isolated copper adatom on the (111) surface of silver subjected to 1.5% tensile biaxial strain by r2SCAN+rVV10 => nearest-neighbor Ag distance at the lowest-energy site 2.52 Å, adsorption height at the most stable site, measured from the clean surface's topmost atom 1.83 Å, net Bader charge at the lowest-energy adsorption site 0.04 e, absolute value of the Hirshfeld-projected spin moment on the adatom, most stable site 0.00 Bohr magnetons, hcp-hollow energy minus fcc-hollow energy 0.010 eV